Within DFT (r2SCAN), a neutral vacant Ta site (Va_Ta) (site 3 of 3) in Ta3Mo (I4/mmm, tetragonal) (supercell size: 32 atoms) is found to have a maximum host-atom displacement of 0.062 Å.

Within DFT (r2SCAN), a neutral native Ga interstitial (Ga_i) in Co2Ga3 (P-3m1, trigonal) (supercell size: 30 atoms) is found to have a maximum host-atom displacement of 2.679 Å.

Within DFT (r2SCAN), a neutral H interstitial defect (H_i) in MoNi14Ga (P4/mmm, tetragonal) (supercell size: 32 atoms) is found to have a maximum host-atom displacement of 0.036 Å.

A neutral native Nb interstitial (Nb_i) in CaNb3O8 (Cm, monoclinic) (supercell size: 36 atoms) was studied in DFT (PBEsol), where its maximum host-atom displacement equals 0.865 Å.

Within DFT (r2SCAN), a neutral C interstitial defect (C_i) in Ti3Co5B2 (P4/mbm, tetragonal) (supercell size: 40 atoms) is found to have a maximum host-atom displacement of 0.300 Å.

Within DFT (r2SCAN), a neutral Cl interstitial in K2TlSbCl6 (R3) (30-atom cell) is found to have a maximum host-atom displacement of 1.967 Å.

Within r2SCAN+D3(BJ), a neutral H interstitial defect (H_i) in Ga8Te4SeS3 (Pm, monoclinic) (supercell size: 32 atoms) is found to have a maximum host-atom displacement of 0.489 Å.

Within DFT (r2SCAN), a neutral vacant Pd site (Va_Pd) (10-fold site) in Pd7ZnAs2Te2 (I4/mmm, tetragonal) (supercell size: 24 atoms) is found to have a maximum host-atom displacement of 0.149 Å.

Within DFT (r2SCAN), a neutral native O interstitial (O_i) in magnesium niobate (MgNb2O6) (P21/c, monoclinic) (supercell size: 36 atoms) is found to have a maximum host-atom displacement of 0.725 Å.

A neutral N interstitial defect (N_i) in Au3In (Pm-3m, cubic) (supercell size: 32 atoms) was studied in DFT (r2SCAN), where its maximum host-atom displacement equals 0.328 Å.

Within DFT (r2SCAN), a neutral Ti interstitial defect (Ti_i) in tantalum pentoxide (Ta2O5) (Cmmm, orthorhombic) (supercell size: 28 atoms) is found to have a maximum host-atom displacement of 1.349 Å.

Within DFT (r2SCAN), a neutral N interstitial defect (N_i) in Mg15Si (P-6m2, hexagonal) (supercell size: 48 atoms) is found to have a maximum host-atom displacement of 0.109 Å.

Within DFT (r2SCAN), a neutral N interstitial defect (N_i) in Zr3Co2In3 (P31m, trigonal) (supercell size: 24 atoms) is found to have a maximum host-atom displacement of 0.273 Å.

A neutral H interstitial defect (H_i) in tetragonal strontium titanate (I4/mcm, tetragonal) (supercell size: 40 atoms) was studied in DFT (PBEsol) (remark: doubtful: the cells may differ in a second way, such as a distortion that only some of them made, so their differences needn't come from the stated change), where its maximum host-atom displacement equals 0.392 Å.

A neutral native Ni interstitial (Ni_i) in SrMg11Ni (P-1, triclinic) (supercell size: 26 atoms) was studied in DFT (r2SCAN), where its maximum host-atom displacement equals 1.049 Å.

A neutral B interstitial defect (B_i) in Mg5LaY2 (I4/mmm, tetragonal) (supercell size: 40 atoms) was studied in DFT (r2SCAN), where its maximum host-atom displacement equals 0.294 Å.

Within DFT (r2SCAN), a neutral O interstitial in NaRaIrH6 (F-43m) (36-atom cell) is found to have a maximum host-atom displacement of 0.037 Å.

A neutral H interstitial defect (H_i) in CuTe2Se2 (P-1, triclinic) (supercell size: 30 atoms) was studied in DFT (PBEsol), where its maximum host-atom displacement equals 0.521 Å.

A neutral Au interstitial in Ba3Au4Al4 (I-42m) (33-atom cell) was studied in DFT (r2SCAN), where its maximum host-atom displacement equals 0.970 Å.

Within DFT (r2SCAN), a neutral vacant O site (Va_O) (site 3 of 4) in ZnTiNb2O8 (P2, monoclinic) (supercell size: 24 atoms) is found to have a maximum host-atom displacement of 0.680 Å.

A neutral C interstitial defect (C_i) in MgAg3Ga3 (R-3, rhombohedral) (supercell size: 28 atoms) was studied in DFT (PBEsol), where its maximum host-atom displacement equals 1.749 Å.

A neutral Hf interstitial in Hf4AlC3 (P63/mmc) (48-atom cell) was studied in DFT (r2SCAN), where its maximum host-atom displacement equals 2.604 Å.

A neutral Cl vacancy (site 2 of 3) in CaMnCl6 (C2) (32-atom cell) was studied in r2SCAN+rVV10, where its maximum host-atom displacement equals 0.993 Å.

A neutral Ag interstitial in BaAg12 (C2/m) (26-atom cell) was studied in DFT (r2SCAN), where its maximum host-atom displacement equals 1.613 Å.